{"compound": "elemental silicon", "system": "cobalt interstitial, charge 0, spin 1/2, about D3d symmetry, nucleus: Si with 4 Si at 2.35 to 2.36 Å, 3.55 Å from the atom with the most spin, mean of 6 alike", "method": "HSE06 hybrid DFT", "remark": "not HSE06's ground state; the isotropic part lacks core polarization", "eigenvalue of A(²⁹Si) closest to zero [MHz]": -1.07, "intermediate-magnitude principal value of the ²⁹Si hyperfine tensor [MHz]": -1.15, "²⁹Si HF tensor principal value Aii (largest in magnitude) [MHz]": -2.95}
{"compound": "4H-carborundum", "system": "pair made of a phosphorus-on-carbon substitution and a boron-on-carbon substitution, 4H polytype, charge +1, spin 1/2, on the quasi-cubic site of C and the quasi-cubic site of C, about C1 symmetry, nucleus: Si with 3 C at 1.87 to 1.88 Å and 1 B at 2.01 Å, 2.01 Å from the atom with the most spin", "method": "HSE06 hybrid DFT", "remark": "the isotropic part lacks core polarization", "eigenvalue of A(²⁹Si) closest to zero [MHz]": -14.1, "intermediate-magnitude principal value of the ²⁹Si hyperfine tensor [MHz]": -15.7, "²⁹Si HF tensor principal value Aii (largest in magnitude) [MHz]": -85.1}